Relaxed structures from a DFT study of Ti on Ga's site at the threading mixed (a+c) dislocation in GaN (P63mc)

They can include metastable forms and reference structures, such as a clean host or a free molecule. Learned potentials proposed many of the starting structures, and made any amorphous part.

The defect in the dipole's cell (Ga335N336Ti, net moment 1 μB), relaxed in r2SCAN:
672
Lattice="19.2073 -19.3712 2.4399 18.9034 19.3712 -3.2153 0 0 10.3674" pbc="T T T"
N 16.952 12 -1.87
N 21.712 9.215 -1.771
N 20.169 11.986 -1.758
N 23.338 11.993 -1.791
N 15.473 14.856 -1.819
N 18.726 14.771 -1.663
Ga 13.677 10.169 -1.555
N 21.921 14.762 -1.638
Ga 28.06 7.435 -1.482
N 17.45 17.576 -1.454
Ga 26.457 10.155 -1.363
N 20.628 17.536 -1.437
Ga 16.893 10.122 -1.277
Ga 15.336 12.955 -1.324
Ga 24.921 7.423 -1.188
Ga 23.303 10.157 -1.175
Ga 24.941 12.911 -1.183
Ga 26.636 4.718 -1.103
Ga 18.549 7.352 -1.138
Ga 21.762 7.388 -1.079
Ga 20.116 10.134 -1.147
Ga 18.573 12.901 -1.131
Ga 21.776 12.906 -1.09
Ga 17.154 15.703 -1.008
Ga 20.338 4.614 -0.906
Ga 23.518 4.647 -0.927
Ga 20.36 15.672 -0.942
Ga 28.579 2.087 -0.788
Ga 32.212 1.242 -0.673
Ga 25.455 1.911 -0.686
Ga 19.083 18.454 -0.721
Ga 35.338 0.977 -0.648
Ga 19.14 1.824 -0.618
Ga 22.299 1.866 -0.624
Ga 30.308 -0.517 -0.518
N 32.561 4.773 -0.406
Ga 21.058 -0.927 -0.289
Ga 24.218 -0.89 -0.316
Ga 27.356 -0.809 -0.334
N 7.079 4.641 -0.283
Ga 34.164 3.805 -0.153
Ga 12.849 0.538 -0.124
N 10.352 4.576 -0.114
N 8.861 7.397 -0.065
Ga 26.212 -3.634 0.024
Ga 9.881 0.84 0.03
Ga 3.567 0.918 0.045
Ga 6.731 0.911 0.036
N 31.308 -4.386 0.111
N 10.523 10.209 0.096
Ga 29.485 -3.557 0.236
N 12.118 7.326 0.218
Ga 16.792 -3.8 0.32
Ga 5.444 3.695 0.259
Ga 8.653 3.664 0.329
N 13.714 4.411 0.403
N 29.673 4.721 0.351
N 13.722 10.183 0.418
Ga 7.21 6.469 0.451
N 28.012 7.44 0.456
Ga 11.926 3.575 0.557
Ga 10.428 6.414 0.638
N 15.329 7.285 0.591
N 26.417 10.171 0.581
N 15.374 12.973 0.644
Ga 31.273 -6.285 0.72
N 12.2 -4.773 0.727
N 16.917 10.126 0.689
Ga 15.397 -6.588 0.835
Ti 31.245 3.692 0.801
N 26.617 4.682 0.839
N 18.567 7.332 0.825
N 24.904 7.412 0.758
N 20.117 10.135 0.81
N 23.284 10.163 0.776
N 18.573 12.918 0.828
N 24.898 12.94 0.766
N 10.641 -7.44 0.888
N 17.131 4.506 0.931
Ga 29.646 6.547 0.904
N 21.765 7.374 0.875
Ga 12.081 9.207 0.863
N 21.752 12.926 0.864
N 33.474 -1.626 0.984
N 23.531 4.621 1.024
Ga 13.673 6.29 1.016
N 17.133 15.729 0.953
N 20.325 15.703 1.014
Ga 13.844 -9.27 1.074
N 20.366 4.582 1.054
Ga 28.031 9.253 1.069
Ga 13.694 12.058 1.067
N 7.551 -7.393 1.24
Ga 13.844 -4.066 1.187
Ga 33.122 -3.518 1.235
N 28.575 1.98 1.16
Ga 15.276 9.176 1.187
N 19.043 18.494 1.232
Ga 12.274 -6.586 1.337
N 9.224 -4.668 1.268
N 35.346 1.038 1.314
N 32.182 1.451 1.275
N 19.166 1.78 1.341
N 22.325 1.833 1.333
N 25.471 1.87 1.273
Ga 26.519 6.527 1.332
Ga 24.885 9.245 1.349
Ga 16.933 11.984 1.346
N 30.296 -0.547 1.414
N 16.011 1.635 1.357
Ga 28.221 3.827 1.439
Ga 16.953 6.402 1.406
Ga 18.511 9.201 1.404
Ga 23.342 11.99 1.442
Ga 15.45 14.803 1.392
Ga 10.695 -9.243 1.508
N 6.159 -4.611 1.495
Ga 23.378 6.479 1.529
Ga 21.72 9.225 1.459
Ga 20.158 11.977 1.468
N 11.201 -1.987 1.564
N 24.243 -0.927 1.64
N 27.372 -0.864 1.618
Ga 15.612 3.508 1.593
Ga 20.193 6.452 1.553
Ga 18.703 14.746 1.558
Ga 21.903 14.745 1.591
N 8.057 -1.852 1.682
N 14.764 -1.365 1.707
N 17.905 -1.059 1.727
N 21.083 -0.966 1.668
Ga 35.144 -0.847 1.73
Ga 18.813 3.653 1.75
Ga 25.146 3.733 1.695
Ga 9.164 -6.507 1.783
Ga 10.829 -3.825 1.85
N 4.894 -1.834 1.756
N 12.832 0.567 1.805
Ga 22.001 3.699 1.777
N 34.109 3.886 1.799
Ga 17.43 17.537 1.772
Ga 20.601 17.512 1.79
N 23.034 -3.714 1.948
Ga 32.115 -0.545 1.863
N 19.875 -3.751 2.023
N 26.241 -3.681 1.986
N 3.591 0.942 2
N 6.756 0.938 1.991
N 9.896 0.881 1.982
Ga 27.105 1.018 2.002
Ga 30.248 1.373 2.002
N 23.07 -14.725 2.119
Ga 7.765 -3.711 2.134
Ga 17.669 0.828 2.109
Ga 20.801 0.909 2.084
Ga 23.953 0.948 2.054
Ga 33.85 2.031 2.114
N 19.903 -14.721 2.184
N 24.828 -11.969 2.249
N 21.624 -6.488 2.19
N 24.817 -6.462 2.171
N 29.509 -3.565 2.182
N 5.468 3.719 2.217
N 21.63 -11.98 2.266
N 23.27 -9.226 2.259
N 26.487 -9.198 2.318
N 28.057 -6.401 2.321
N 16.771 -3.883 2.257
Ga 4.63 -3.694 2.252
Ga 14.653 0.576 2.252
N 8.684 3.698 2.292
N 16.795 -14.653 2.371
N 18.475 -11.965 2.426
N 20.094 -9.246 2.358
N 18.474 -6.537 2.374
Ga 19.556 -1.885 2.443
Ga 22.716 -1.843 2.388
Ga 25.877 -1.801 2.382
Ga 29.041 -1.68 2.354
Ga 12.879 -1.405 2.408
Ga 9.705 -1.005 2.385
Ga 6.52 -0.932 2.448
N 7.233 6.488 2.411
Ga 19.608 -18.451 2.514
Ga 16.392 -2.036 2.535
Ga 3.346 -0.924 2.483
N 11.959 3.596 2.515
N 16.935 -9.255 2.619
N 31.005 3.846 2.618
N 10.464 6.431 2.605
Ga 21.476 -15.684 2.717
N 31.341 -6.29 2.698
Ga 21.492 -4.624 2.692
Ga 24.668 -4.588 2.669
Ga 11.562 1.699 2.714
Ga 2.043 1.847 2.726
Ga 5.211 1.85 2.707
Ga 8.384 1.817 2.723
Ga 18.339 -15.675 2.828
Ga 23.222 -12.908 2.849
N 15.327 -11.936 2.752
Ga 23.237 -7.373 2.844
N 15.338 -6.559 2.773
Ga 27.926 -4.5 2.794
N 29.541 6.548 2.845
N 12.117 9.2 2.836
Ga 20.061 -12.918 2.935
Ga 21.696 -10.154 2.936
Ga 24.874 -10.126 2.909
Ga 26.442 -7.328 2.899
Ga 18.389 -4.684 2.86
Ga 7.098 4.614 2.938
Ga 32.644 4.753 2.858
Ga 28.085 -10.112 3.034
N 13.783 -9.239 3.014
Ga 20.088 -7.41 2.951
N 13.725 -3.779 3.004
N 13.735 6.3 2.994
N 27.969 9.244 3.012
N 13.717 12.069 3.041
Ga 18.551 -10.161 3.115
Ga 29.678 -7.271 3.135
Ga 10.359 4.532 3.099
Ga 16.933 -12.878 3.168
N 12.204 -11.901 3.211
Ga 16.967 -7.44 3.235
N 33.115 -3.522 3.188
Ga 8.85 7.38 3.151
N 15.307 9.174 3.159
N 12.212 -6.528 3.276
Ga 15.316 -4.721 3.33
N 26.451 6.487 3.278
N 24.852 9.231 3.296
Ga 10.489 10.196 3.308
N 16.954 11.996 3.313
Ga 15.408 -10.148 3.445
N 10.639 -9.211 3.448
Ga 31.363 -4.424 3.351
N 28.096 3.746 3.374
N 16.979 6.381 3.372
Ga 12.079 7.3 3.428
N 18.524 9.196 3.366
N 21.711 9.215 3.412
N 20.17 11.985 3.425
N 23.337 11.994 3.393
N 15.478 14.844 3.363
N 15.54 3.521 3.529
N 20.181 6.428 3.511
N 23.34 6.447 3.48
N 18.728 14.768 3.52
N 21.922 14.761 3.545
Ga 13.814 -12.853 3.583
N 25.07 3.679 3.642
Ga 13.757 4.42 3.641
Ga 29.662 4.787 3.591
Ga 13.677 10.167 3.629
Ga 13.838 -7.447 3.672
N 9.104 -6.466 3.725
N 35.109 -0.81 3.68
N 18.768 3.622 3.708
N 21.947 3.656 3.731
Ga 28.042 7.455 3.697
N 20.629 17.535 3.746
N 17.453 17.57 3.73
N 10.733 -3.74 3.785
N 32.085 -0.549 3.79
Ga 15.295 7.292 3.801
Ga 26.452 10.163 3.82
Ga 12.267 -10.118 3.875
N 30.265 1.343 3.943
Ga 16.893 10.12 3.906
Ga 15.338 12.95 3.86
Ga 12.348 -4.729 3.972
N 20.75 0.86 4.038
N 23.901 0.894 4.01
N 27.076 0.972 3.96
Ga 18.548 7.352 4.045
Ga 24.915 7.424 3.995
Ga 20.116 10.133 4.036
Ga 23.301 10.158 4.009
Ga 24.939 12.914 4
Ga 10.708 -7.421 4.131
N 7.7 -3.662 4.08
N 17.621 0.789 4.058
N 33.832 2.099 4.057
Ga 17.084 4.557 4.144
Ga 26.614 4.716 4.082
Ga 21.759 7.388 4.104
Ga 18.574 12.899 4.052
Ga 21.775 12.906 4.094
N 4.58 -3.656 4.203
Ga 33.462 -1.718 4.199
N 14.616 0.549 4.186
Ga 17.155 15.699 4.175
Ga 20.36 15.671 4.241
N 22.665 -1.893 4.342
N 25.831 -1.852 4.337
N 28.972 -1.761 4.306
N 12.825 -1.327 4.344
N 9.646 -0.953 4.344
Ga 20.336 4.614 4.277
Ga 23.51 4.648 4.257
N 19.506 -1.938 4.398
N 3.297 -0.884 4.438
N 6.462 -0.886 4.404
Ga 28.579 2.096 4.403
N 19.625 -18.418 4.471
Ga 7.58 -7.395 4.479
Ga 9.253 -4.694 4.511
N 16.39 -2.113 4.486
Ga 35.331 0.98 4.539
Ga 32.186 1.28 4.545
Ga 25.45 1.912 4.504
Ga 19.084 18.452 4.462
N 21.444 -4.664 4.644
N 24.642 -4.621 4.628
Ga 15.986 1.712 4.579
Ga 19.14 1.824 4.566
Ga 22.298 1.866 4.561
N 21.49 -15.66 4.671
Ga 6.153 -4.627 4.73
Ga 30.308 -0.51 4.688
N 11.499 1.782 4.673
N 1.995 1.887 4.679
N 5.167 1.89 4.662
N 8.344 1.865 4.679
N 18.332 -15.638 4.778
N 23.232 -12.891 4.803
N 23.219 -7.387 4.798
N 18.315 -4.738 4.805
N 27.919 -4.548 4.765
Ga 11.149 -2.073 4.797
Ga 27.357 -0.812 4.849
N 32.575 4.806 4.802
N 20.055 -12.9 4.885
N 21.683 -10.151 4.887
N 24.881 -10.123 4.867
N 20.046 -7.428 4.898
N 26.447 -7.343 4.863
Ga 8.025 -1.885 4.908
Ga 14.735 -1.284 4.944
Ga 17.884 -0.996 4.949
Ga 21.059 -0.927 4.894
Ga 24.218 -0.891 4.868
N 7.079 4.641 4.901
N 28.109 -10.112 5
Ga 4.867 -1.857 4.984
Ga 34.168 3.798 5.044
N 16.908 -12.853 5.11
N 18.519 -10.158 5.06
N 29.715 -7.288 5.109
Ga 12.849 0.537 5.059
N 10.352 4.576 5.07
N 8.861 7.397 5.119
Ga 18.09 -17.501 5.232
N 16.903 -7.463 5.178
Ga 23.01 -3.679 5.175
Ga 26.212 -3.635 5.209
Ga 9.881 0.84 5.214
Ga 3.566 0.918 5.229
Ga 6.731 0.91 5.22
Ga 23.103 -14.752 5.348
N 15.202 -4.809 5.268
N 31.311 -4.391 5.297
Ga 19.863 -3.71 5.256
N 10.523 10.209 5.28
Ga 19.947 -14.754 5.418
N 15.361 -10.143 5.386
Ga 21.624 -6.462 5.422
Ga 24.8 -6.433 5.398
Ga 29.489 -3.556 5.422
Ga 5.443 3.695 5.442
N 12.118 7.326 5.402
N 13.764 -12.799 5.532
Ga 21.66 -11.991 5.499
Ga 24.838 -11.978 5.475
Ga 23.276 -9.216 5.489
Ga 26.474 -9.192 5.54
Ga 28.022 -6.38 5.54
Ga 16.793 -3.798 5.503
Ga 8.653 3.664 5.513
N 29.551 4.814 5.51
Ga 16.841 -14.698 5.609
Ga 20.12 -9.238 5.594
N 13.765 -7.473 5.612
Ga 18.498 -6.507 5.614
N 13.714 4.411 5.586
Ga 7.21 6.469 5.635
N 27.986 7.471 5.64
N 13.721 10.183 5.602
Ga 18.525 -11.984 5.665
Ga 11.925 3.575 5.741
N 12.2 -10.125 5.816
Ga 10.428 6.414 5.821
N 15.329 7.285 5.775
N 26.408 10.182 5.765
N 15.374 12.971 5.828
Ga 16.988 -9.259 5.859
Ga 31.274 -6.289 5.904
N 12.201 -4.77 5.91
Ga 31.205 4.104 5.903
N 24.896 7.417 5.941
N 16.917 10.125 5.872
N 24.895 12.945 5.95
Ga 15.405 -11.953 5.986
Ga 15.398 -6.585 6.017
N 26.6 4.689 6.024
N 18.566 7.332 6.009
Ga 12.081 9.207 6.047
N 20.116 10.135 5.994
N 23.28 10.166 5.959
N 18.573 12.917 6.012
N 21.751 12.927 6.048
N 10.64 -7.433 6.071
N 17.13 4.506 6.115
Ga 29.613 6.617 6.112
N 21.762 7.375 6.059
N 17.134 15.726 6.136
N 33.478 -1.655 6.161
N 20.365 4.582 6.238
N 23.526 4.622 6.209
Ga 13.672 6.29 6.2
N 20.324 15.703 6.198
Ga 13.844 -9.264 6.257
Ga 28.02 9.276 6.259
Ga 13.694 12.058 6.251
N 7.55 -7.389 6.423
Ga 13.844 -4.063 6.37
Ga 33.126 -3.534 6.414
N 28.64 2.021 6.351
Ga 15.276 9.176 6.371
N 19.043 18.492 6.416
Ga 12.267 -11.916 6.453
Ga 12.274 -6.582 6.52
N 9.223 -4.666 6.451
N 35.357 1.027 6.495
N 32.234 1.336 6.485
N 16.012 1.635 6.54
N 19.169 1.78 6.525
N 22.332 1.834 6.517
N 25.492 1.875 6.46
Ga 26.506 6.535 6.518
Ga 24.881 9.249 6.534
Ga 16.933 11.983 6.53
N 30.289 -0.529 6.609
Ga 28.207 3.852 6.635
Ga 16.953 6.402 6.59
Ga 18.51 9.201 6.588
Ga 21.718 9.226 6.643
Ga 23.34 11.991 6.626
Ga 15.45 14.801 6.576
Ga 10.69 -9.235 6.69
N 6.158 -4.609 6.678
N 11.201 -1.985 6.748
Ga 20.191 6.452 6.737
Ga 23.374 6.48 6.713
Ga 20.157 11.977 6.651
Ga 18.703 14.745 6.741
N 24.245 -0.926 6.822
N 27.374 -0.855 6.798
Ga 15.612 3.507 6.778
Ga 21.902 14.746 6.774
N 8.057 -1.851 6.866
N 4.895 -1.834 6.939
N 14.765 -1.365 6.891
N 17.906 -1.058 6.91
N 21.084 -0.966 6.851
Ga 35.141 -0.855 6.908
Ga 18.813 3.653 6.934
Ga 25.141 3.735 6.881
Ga 9.162 -6.504 6.966
Ga 10.828 -3.823 7.034
Ga 32.109 -0.58 7.039
N 12.832 0.568 6.989
Ga 22 3.699 6.961
N 34.154 3.866 6.975
Ga 17.43 17.534 6.953
Ga 20.602 17.512 6.973
N 23.035 -3.713 7.131
N 18.042 -17.455 7.184
N 19.876 -3.75 7.207
N 26.243 -3.674 7.17
N 3.593 0.941 7.184
N 6.756 0.939 7.174
N 9.896 0.881 7.166
Ga 23.967 0.949 7.237
Ga 27.152 1.033 7.171
Ga 30.359 1.494 7.201
N 23.069 -14.725 7.302
Ga 7.765 -3.709 7.317
Ga 17.671 0.828 7.292
Ga 20.806 0.91 7.268
Ga 33.85 2.019 7.283
N 19.901 -14.719 7.367
N 21.631 -11.98 7.45
N 24.828 -11.969 7.433
N 23.27 -9.225 7.443
N 21.625 -6.487 7.373
N 24.818 -6.46 7.355
N 16.772 -3.882 7.44
Ga 4.63 -3.693 7.435
N 29.512 -3.561 7.369
Ga 14.653 0.576 7.436
N 5.47 3.719 7.4
N 20.095 -9.245 7.541
N 26.488 -9.197 7.502
N 28.058 -6.399 7.505
Ga 29.046 -1.667 7.53
N 8.685 3.699 7.475
N 16.784 -14.65 7.551
N 18.477 -11.965 7.61
N 18.476 -6.536 7.557
Ga 19.557 -1.884 7.627
Ga 22.718 -1.841 7.572
Ga 25.881 -1.791 7.565
Ga 12.879 -1.403 7.591
Ga 9.705 -1.004 7.569
Ga 6.52 -0.932 7.632
N 7.233 6.488 7.595
Ga 19.605 -18.45 7.699
Ga 16.392 -2.035 7.719
Ga 3.346 -0.925 7.667
N 11.959 3.596 7.699
N 31.094 3.728 7.709
N 16.94 -9.25 7.802
N 10.464 6.432 7.788
Ga 21.475 -15.684 7.901
N 15.341 -11.923 7.93
N 31.34 -6.29 7.882
Ga 21.493 -4.623 7.875
Ga 24.67 -4.585 7.852
Ga 11.563 1.699 7.898
Ga 2.044 1.847 7.909
Ga 5.212 1.85 7.89
Ga 8.384 1.817 7.907
Ga 18.335 -15.672 8.008
Ga 23.223 -12.908 8.032
Ga 23.238 -7.372 8.027
N 15.34 -6.557 7.957
Ga 18.39 -4.682 8.044
Ga 27.928 -4.496 7.977
N 29.562 6.513 8.049
N 12.117 9.201 8.02
Ga 20.062 -12.917 8.119
Ga 21.697 -10.153 8.119
Ga 24.875 -10.126 8.093
Ga 20.089 -7.409 8.135
Ga 26.443 -7.327 8.082
Ga 7.099 4.614 8.122
Ga 32.699 4.69 8.053
Ga 28.085 -10.112 8.217
N 13.787 -9.235 8.197
N 13.726 -3.778 8.188
N 13.735 6.3 8.178
N 27.975 9.231 8.2
N 13.716 12.072 8.225
Ga 18.553 -10.16 8.299
Ga 29.678 -7.271 8.319
Ga 10.359 4.532 8.283
Ga 8.85 7.38 8.335
N 15.307 9.175 8.343
Ga 16.938 -12.879 8.353
N 12.198 -11.888 8.395
Ga 16.969 -7.436 8.419
N 33.117 -3.53 8.371
N 12.213 -6.526 8.459
Ga 15.317 -4.719 8.514
Ga 31.358 -4.421 8.531
N 26.456 6.487 8.461
N 18.524 9.197 8.55
N 24.854 9.23 8.48
Ga 10.489 10.197 8.491
Ga 15.417 -10.135 8.632
N 10.635 -9.204 8.632
N 28.133 3.762 8.574
N 16.979 6.381 8.556
Ga 12.08 7.301 8.611
N 15.541 3.522 8.713
N 20.182 6.428 8.695
N 23.343 6.448 8.664
Ga 13.837 -12.783 8.777
N 25.083 3.682 8.828
Ga 13.757 4.421 8.825
Ga 29.773 4.717 8.76
Ga 13.839 -7.442 8.856
N 9.103 -6.463 8.91
N 35.108 -0.817 8.861
N 18.77 3.622 8.892
N 21.952 3.657 8.915
N 10.734 -3.739 8.969
N 32.078 -0.579 8.98
Ga 15.296 7.293 8.985
Ga 12.266 -10.102 9.06
N 27.078 0.972 9.129
N 30.281 1.349 9.139
Ga 12.349 -4.727 9.156
N 17.621 0.789 9.242
N 20.751 0.86 9.221
N 23.902 0.895 9.191
N 33.847 2.086 9.233
Ga 10.707 -7.415 9.316
N 7.699 -3.66 9.263
Ga 17.085 4.557 9.328
N 4.579 -3.654 9.387
Ga 33.468 -1.73 9.382
N 14.616 0.549 9.369
N 22.665 -1.893 9.526
N 25.831 -1.849 9.521
N 28.966 -1.762 9.488
N 12.824 -1.327 9.527
N 9.646 -0.952 9.528
N 19.505 -1.939 9.581
N 3.297 -0.884 9.621
N 6.462 -0.885 9.588
N 19.629 -18.421 9.654
Ga 7.576 -7.387 9.665
Ga 9.253 -4.691 9.695
N 16.39 -2.113 9.67
N 21.443 -4.663 9.827
N 24.642 -4.62 9.811
Ga 15.987 1.712 9.762
N 5.168 1.89 9.845
N 21.495 -15.661 9.854
Ga 6.152 -4.624 9.914
N 27.917 -4.548 9.947
N 11.5 1.783 9.856
N 1.997 1.887 9.862
N 8.344 1.865 9.863
N 18.347 -15.642 9.957
N 23.233 -12.891 9.987
N 23.219 -7.387 9.982
N 26.447 -7.343 10.046
N 18.314 -4.739 9.989
Ga 11.149 -2.072 9.981
N 20.056 -12.901 10.069
N 21.683 -10.151 10.07
N 24.881 -10.122 10.051
N 20.045 -7.429 10.082
Ga 8.025 -1.884 10.092
Ga 14.735 -1.284 10.128
Ga 17.884 -0.997 10.132
N 18.518 -10.159 10.244
N 28.11 -10.112 10.183
Ga 4.866 -1.856 10.168
N 16.911 -12.858 10.295
N 29.715 -7.286 10.293
Ga 18.093 -17.504 10.412
N 16.901 -7.468 10.362
Ga 19.862 -3.711 10.44
Ga 23.01 -3.679 10.358
Ga 23.106 -14.752 10.531
N 15.201 -4.812 10.451
Ga 19.954 -14.755 10.601
N 15.359 -10.157 10.572
Ga 21.623 -6.462 10.606
Ga 24.8 -6.433 10.581
N 13.765 -12.837 10.708
Ga 21.66 -11.991 10.683
Ga 24.838 -11.978 10.659
Ga 23.275 -9.216 10.673
Ga 26.474 -9.192 10.724
Ga 28.021 -6.38 10.724
Ga 16.862 -14.705 10.795
Ga 18.526 -11.985 10.849
Ga 20.12 -9.238 10.778
N 13.765 -7.479 10.796
Ga 18.496 -6.509 10.798
N 12.203 -10.139 10.999
Ga 16.985 -9.266 11.045
Ga 15.4 -11.971 11.179
Ga 12.284 -11.934 11.643
N 18.047 -17.457 12.367
